## diamond cubic Si (Fd-3m), Pd on Si's site, charge -1, spin 1/2, about C1 symmetry, nucleus: Si with 4 Si at 2.35 to 2.38 Å, 3.67 Å from the atom with the most spin, mean of 2 alike
hybrid DFT (HSE06) results
remark: not the lowest state that a search found; the ground state is unsure; rough, as it's sensitive to the k-mesh; the isotropic part lacks core polarization
principal ²⁹Si hyperfine value (smallest in size): -18.7 MHz
principal ²⁹Si hyperfine value (middle in size): -19.2 MHz
principal ²⁹Si hyperfine value (largest in size): -26.2 MHz